- tetragonal Zn3BeS4 (I-42m, no. 121): r²SCAN+rVV10 density 3.85 g/cm^3, ΔE vs. competing phases 10 meV/atom, atomisation energy per atom 3.67 eV/atom
- BaBiSb (P21/m): vdW-DF-cx density 7.44 g/cm^3, ΔE vs. competing phases -3 meV/atom, electronic density of states at the Fermi level N(EF) 0.17 per eV per atom
- D022 VAl3 (I4/mmm): r2SCAN density 3.79 g/cm^3, ΔE vs. competing phases -108 meV/atom, atomisation energy per atom 4.20 eV/atom, electronic density of states at the Fermi level N(EF) 0.17 per eV per atom
- hexagonal TiVB4 (P6/mmm, no. 191): r2SCAN density 4.84 g/cm^3, ΔE vs. competing phases 4 meV/atom, atomisation energy per atom 6.63 eV/atom, electronic density of states at the Fermi level N(EF) 0.31 per eV per atom
- monoclinic Ce5Nb2O12 (C2/m, no. 12): r2SCAN density 6.36 g/cm^3, ΔE vs. competing phases -2 meV/atom, atomisation energy per atom 7.02 eV/atom
- cubic BaSrZrNbO6 (F-43m, no. 216): HSE06 density 6.05 g/cm^3, ΔE vs. competing phases 61 meV/atom
- monoclinic LaCrPO6 (Cc, no. 9): r²SCAN+U density 5.05 g/cm^3, ΔE vs. competing phases 255 meV/atom
- tetragonal LaAu2AlGe (P4/nmm, no. 129): r2SCAN density 10.09 g/cm^3, ΔE vs. competing phases -26 meV/atom, atomisation energy per atom 4.44 eV/atom, electronic density of states at the Fermi level N(EF) 0.34 per eV per atom
- orthorhombic MgSn2Bi2 (Cmc2_1, no. 36): r2SCAN density 7.45 g/cm^3, ΔE vs. competing phases 157 meV/atom, atomisation energy per atom 2.51 eV/atom, electronic density of states at the Fermi level N(EF) 0.29 per eV per atom
- monoclinic Zn2WO4 (C2/c, no. 15): r2SCAN density 6.72 g/cm^3, ΔE vs. competing phases 92 meV/atom, atomisation energy per atom 4.94 eV/atom
- tetragonal AgCuZnSnTe4 (I-4, no. 82): r2SCAN density 5.92 g/cm^3, ΔE vs. competing phases 10 meV/atom, atomisation energy per atom 2.84 eV/atom, electronic density of states at the Fermi level N(EF) 0.02 per eV per atom
- tetragonal MgPt5P (P4/mmm, no. 123): r2SCAN density 16.11 g/cm^3, ΔE vs. competing phases -76 meV/atom, atomisation energy per atom 5.41 eV/atom, electronic density of states at the Fermi level N(EF) 0.38 per eV per atom
- Ba3Fe2TeO9 (P63/mmc): r²SCAN+U density 6.45 g/cm^3, ΔE vs. competing phases 41 meV/atom
- monoclinic Pb2V3O9 (Cc, no. 9): r²SCAN+U density 6.17 g/cm^3, ΔE vs. competing phases 5 meV/atom
- YZr2N3 (P-3m1): r2SCAN density 6.79 g/cm^3, ΔE vs. competing phases 10 meV/atom, atomisation energy per atom 6.94 eV/atom, electronic density of states at the Fermi level N(EF) 0.26 per eV per atom
- orthorhombic In5As3S3 (Pmm2, no. 25): r²SCAN+rVV10 density 4.83 g/cm^3, ΔE vs. competing phases 55 meV/atom, atomisation energy per atom 3.37 eV/atom
- orthorhombic EuAl2S4 (Fddd, no. 70): r2SCAN density 3.47 g/cm^3, ΔE vs. competing phases -78 meV/atom, atomisation energy per atom 4.70 eV/atom
- tetragonal ordered PdIn0.5Al0.5 (P4/mmm, no. 123): r2SCAN density 9.30 g/cm^3, ΔE vs. competing phases 14 meV/atom, atomisation energy per atom 4.28 eV/atom, electronic density of states at the Fermi level N(EF) 0.31 per eV per atom
- tetragonal Ag2CdGeTe4 (I-4, no. 82): r²SCAN+rVV10 density 5.97 g/cm^3, ΔE vs. competing phases 6 meV/atom, atomisation energy per atom 2.89 eV/atom
- orthorhombic DyAlO3: r²SCAN0 density 7.92 g/cm^3, ΔE vs. competing phases -16 meV/atom [experiment: density 7.702 g/cm³ (perovskite, from unit-cell volume)]
- orthorhombic Nb2B3 (Cmcm, no. 63): r2SCAN density 7.18 g/cm^3, ΔE vs. competing phases -7 meV/atom, atomisation energy per atom 7.08 eV/atom, electronic density of states at the Fermi level N(EF) 0.27 per eV per atom
- monoclinic Ba8In8O19 (Cm, no. 8): HSE06 density 6.36 g/cm^3, ΔE vs. competing phases 17 meV/atom
- orthorhombic TaW5 (Cmmm, no. 65): r2SCAN density 18.81 g/cm^3, ΔE vs. competing phases -6 meV/atom, atomisation energy per atom 8.04 eV/atom, electronic density of states at the Fermi level N(EF) 0.34 per eV per atom
- full-Heusler Co2MnGa: r2SCAN density 8.81 g/cm^3, ΔE vs. competing phases -9 meV/atom, atomisation energy per atom 4.09 eV/atom, electronic density of states at the Fermi level N(EF) 0.59 per eV per atom